Simulation summary

When the band of the bend of NH bonded to two Si (mixed with the antisymmetric Si-N stretch of NH bonded to two Si; the higher in wavenumber of 2 such; one mode per cell) at the reacting site before the step N-HfCl(NH2)2* + NH3 → N-Hf(NH2)3* + HCl (earlier: HfCl4 binds at N-H and loses Cl as HCl, then NH3 replaces the grafted group's Cl with NH2, releasing HCl (twice)) on β-Si3N4(0001) with 6.0 NH2 and 6.0 NH per nm² (1.5 nm² cell) is calculated with DFT-PBEsol (remark: not checked against measurements), the infrared band strength per cell for out-of-plane polarisation is 3.7 km/mol. We ran r2SCAN+rVV10 on the band of the umbrella of CH3 bonded to Si (2 modes per cell) at the reacting site after the step SiMe2(NMe2)2 → SiMe2(NMe2)* + NMe2* on bare α-Al2O3(0001) (1.4 nm² cell) (remark: not checked against measurements; other bonds also changed, which the equation doesn't show; the product may have lower forms) and found that its infrared band strength per cell for out-of-plane polarisation is 13 km/mol. When the band of the rock of CH3 bonded to N (the highest in wavenumber of 3 such; 2 modes per cell) at the reacting site after the step SiMe2(NMe2)2 → SiMe2(NMe2)* + NMe2* on bare m-HfO₂(1̄11) (1.3 nm² cell) is calculated with rev-vdW-DF2 (remark: not checked against measurements; the product may have lower forms), the infrared band strength per cell for out-of-plane polarisation is 21 km/mol. When the band of the bend of OH bonded to Ga (the higher in wavenumber of 2 such; one mode per cell) at the reacting site before the step O-H* + HfCl4 → O-HfCl3* + HCl on amorphous InGaZnO₄ with a surface OH density of 6.9 nm⁻² (1.2 nm² cell) is calculated with rev-vdW-DF2 (remark: not checked against measurements; one small patch, and a learned potential made the glass), the infrared band strength per cell for out-of-plane polarisation is 11 km/mol. When the band of the skeletal bend at N bonded to two C and Hf (mixed with the skeletal bend at Hf bonded to Ge and three N; the higher in wavenumber of 2 such; one mode per cell) at the reacting site after the step Ge-H* + Hf(NEtMe)4 → Ge-Hf(NEtMe)3* + HNEtMe on 2×1-reconstructed (100) face of germanium with one hydrogen atom chemisorbed on every dimer atom (1.3 nm² cell) is calculated with rev-vdW-DF2 (remark: not checked against measurements; the product may have lower forms), the infrared band strength per cell for out-of-plane polarisation is 0.9 km/mol. When the band of the bend of OH bonded to Si (mixed with the Si-O stretch of OH bonded to Si; 3 modes per cell) at the reacting site after the step O-HfCl3* + O → O-HfOCl2* + Cl (earlier: HfCl4 binds at O-H and loses Cl as HCl) on SiO₂(101) (α-cristobalite, 4.9 single silanols/nm²) (1.6 nm² cell) is calculated with DFT-PBEsol (remark: not checked against measurements; the product may have lower forms), the infrared band strength per cell for out-of-plane polarisation is 190 km/mol. When the band of the wag of NH2 bonded to Ga and Hf (one mode per cell) at the reacting site after the step N-H* + HfCl4 → N-HfCl3* + HCl on saturated GaN(101̄0) with one Ga–NH₂ bond per topmost Ga and one N–H bond per topmost N (1.0 nm² cell) is calculated with rev-vdW-DF2 (remark: not checked against measurements; the product may have lower forms), the infrared band strength per cell for out-of-plane polarisation is 20 km/mol. When the band of the C-O stretch of O bonded to C and two Mo (the 3rd highest in wavenumber of 3 such; one mode per cell) at the reacting site after the step Ru(dmbd)(CO)3 → Ru(dmbd)(CO)2* + CO* (dmbd = 2,3-dimethylbutadiene) on bare Mo(110) (1.1 nm² cell) is calculated with DFT-PBEsol (remark: not checked against measurements; the product may have lower forms), the infrared band strength per cell for out-of-plane polarisation is 2.7 km/mol. We ran rev-vdW-DF2 on the band of the rock of CH3 bonded to N (mixed with the antisymmetric N-C stretch of CH3 bonded to N; the 3rd highest in wavenumber of 4 such; one mode per cell) at the reacting site after the step Hf(NMe2)4 → Hf(NMe2)3* + NMe2* on bare ruthenium (0001) substrate (1.0 nm² cell) (remark: not checked against measurements; the product may have lower forms) and found that its infrared band strength per cell for out-of-plane polarisation is 0.0 km/mol. We ran r2SCAN+rVV10 on the band of the antisymmetric Ir-O stretch of O bonded to three Ir (2 modes per cell) at the reacting site after the step OH* → O* + H* (earlier: OH is adsorbed alone) on bare iridium (111) substrate (1.0 nm² cell) (remark: not checked against measurements; the product may have lower forms) and found that its infrared band strength per cell for out-of-plane polarisation is 0.0 km/mol. When the band of the bend of GeH bonded to Ge and two Si (2 modes per cell) at the reacting site after the step SiH2Cl2(g) → SiHCl2* + H* (at two bonded surface atoms (bare Ge and bare Ge)) on otherwise H-covered Si(110) (1.3 nm² cell) is calculated with r2SCAN+rVV10 (remark: not checked against measurements; the product may have lower forms), the infrared band strength per cell for out-of-plane polarisation is 0.8 km/mol. We ran DFT-PBEsol on the band of the O-H stretch of OH bonded to two Zr (one mode per cell) at the reacting site before the step O-H* + SiMe3(NMe2) → O-SiMe3* + HNMe2 on hydroxylated monoclinic ZrO2(001), with 7.5 bridging OH per nm² (1.1 nm² cell) (remark: not checked against measurements) and found that its infrared band strength per cell for out-of-plane polarisation is 9.9 km/mol.